r²SCAN run on monoclinic Au3Ag2Sn2(001) surface (C2/m), 12.7 Å thick finished: DOS within ~0.2 eV of EF = 0.274 states/eV per atom
N12 run on Ti3AgTe6 (R-3), (11-20) surface, 9.8 Å film finished: electron work function = 4.68 eV
HSE06 run on Mg2Pb (Fm-3m), Au substituting for Mg, 1 in 16 finished: DOS within ~0.4 eV of EF = 0.138 states/eV per atom
r²SCAN run on cubic LiBa2RuO6(110) surface (Fm-3m), 5.6 Å thick finished: electron affinity (EA) = 4.75 eV
HISS run on tetragonal In3S4 (I41/amd) finished: DOS within ~0.4 eV of EF = 0.293 states/eV per atom
PET-OMat-S (machine-learned potential) run on orthorhombic ordered Hf0.5Zr1.5MoGe2 (Amm2) finished: atomic volume = 17.9 Å^3/atom
GGA-PBEsol run on IrCo2NiGa4 (R-3m), (10-10) surface, 3.6 Å film finished: surface energy = 1.82 J m-2
GGA-PBEsol run on tetragonal Cs2AgCl7(010) surface (I4/mmm), 7.6 Å thick finished: surface energy = 0.10 J m-2
r²SCAN run on Ga4Al3As6Sb (Cm) finished: lattice parameter a = 7.030 Å, lattice parameter b = 4.061 Å, c = 23.33 Å
PET-MAD-S 1.6 (machine-learned potential) run on HgZn2Te3 (I-4m2) finished: atomic volume = 30.7 Å^3/atom
rVV10 run on trigonal CuAs2Se (P3m1), sheet, 2-layer finished: DOS within ~0.2 eV of EF = 0.497 states/eV per atom
r²SCAN run on La3RuIn (R3c), Mg substituting for In, 1 in 6 finished: lattice parameter a = 8.224 Å, c = 15.68 Å, mean separation between the doped site and its nearest neighbour (NN) = 2.984 Å, relative variation of the volume per atom = 0.438 %
BLYP run on tetragonal MoCo8 (I4/mmm), point defect N_i⁰, 27-atom host supercell finished: DOS within ~0.4 eV of EF = 1.223 states/eV per atom, spin polarisation in the vicinity of the Fermi level = -42.26 %, total magnetization of the cell = 28.11 μB, highest spin moment of any atom = 1.355 μB
optPBE-vdW run on Y2Pd4ZnSi3 (P-4m2), neutral Y interstitial, 30-atom cell finished: DOS within ~0.4 eV of EF = 0.450 states/eV per atom
GGA-PBEsol run on trigonal FeCoNi3 (P3m1) finished: DOS within ~0.4 eV of EF = 1.216 states/eV per atom, spin polarisation in the vicinity of the Fermi level = -50.36 %, highest spin moment of any atom = 2.380 μB
r2SCAN-L run on trigonal Hf6C (P-31m), point defect Ge_C, 1/4 substitution finished: DOS within ~0.4 eV of EF = 0.804 states/eV per atom
GGA-PBEsol run on Ce2Pd2Cd, (100) film, ~12 Å thick finished: lattice parameter a = 3.764 Å, lattice parameter b = 7.672 Å, nearest-neighbor distance averaged over all atoms = 2.855 Å, thickness excluding van der Waals radii = 10.08 Å
r2SCAN+rVV10 run on Co8Ni2Pt (C2/m) finished: calculated bandgap energy = 0.00 eV
N12 run on LaNi2O4 (C2/c), Ba substituting for La, 1 in 4 finished: total magnetization of the cell = 5 μB, highest spin moment of any atom = 0.477 μB
r2SCAN+rVV10 run on tetragonal Co3NiAl4 (P4/mmm), point defect v_Ni⁰, 32-atom host supercell (remark: doubtful) finished: DOS within ~0.4 eV of EF = 0.336 states/eV per atom, spin polarisation in the vicinity of the Fermi level = 13.27 %, total magnetization of the cell = 1.802 μB, highest spin moment of any atom = 0.750 μB
PBEsol+SOC run on cubic neptunium mononitride(001) surface (Fm-3m), 4.8 Å thick finished: net magnetic moment μ = 1.71 Bohr magnetons per atom
N12 run on Ba2Sn3O8 (C2/m) finished: atomic volume = 16.0 Å^3/atom
WC run on orthorhombic WMo2Si6(010) surface (Fmmm), 7.8 Å thick finished: DOS within ~0.2 eV of EF = 0.571 states/eV per atom
r²SCAN run on triclinic Pd3InAs (P1), point defect Hg_In (site 1 of 2), 1/6 substitution finished: DOS within ~0.4 eV of EF = 0.374 states/eV per atom
vdW-DF-cx run on CoPt4, (10-11) film, ~7 Å thick ({733} of the parent cubic lattice) finished: calculated bandgap energy = 0.00 eV
r²SCAN run on tetragonal ScZrTiAl(100) surface (P4/nmm), 4.2 Å thick finished: nearest-neighbor distance averaged over all atoms = 2.800 Å, slab thickness between the outermost nuclei = 2.390 Å, minimum distance between any two atoms = 2.736 Å
HSE06 run on orthorhombic FeCoSi(010) surface (Pnma), 5.6 Å thick finished: DOS within ~0.2 eV of EF = 0.216 states/eV per atom, spin polarisation in the vicinity of the Fermi level = 8.75 %, highest spin moment of any atom = 3.158 μB
PET-OMAD-S (machine-learned potential) run on cubic Ca3PBr3 (Pm-3m) finished: ΔEf = -1.88 eV per atom
r²SCAN run on orthorhombic Pd13In3 (Amm2), point defect v_Pd⁰ (site 2 of 7), 32-atom supercell, Pd-rich conditions finished: defect formation energy = 1.30 eV
r²SCAN run on CuNi2GeO6 (R3), neutral Ni vacancy (site 1 of 2), 40-atom cell (remark: doubtful: the cells may be in different spin or electronic states, so their differences needn't come from the stated change) finished: spin polarisation in the vicinity of the Fermi level = -4.71 %, total magnetization of the cell = 13.03 μB
r²SCAN run on Mg2Eu, (10-10) film, approx. thickness 11 Å, Sr instead of the outermost Eu finished: net magnetic moment μ = 1.32 Bohr magnetons per atom
BLYP run on CsSrBr3 (R-3) finished: calculated direct gap Eg,dir = 4.925 eV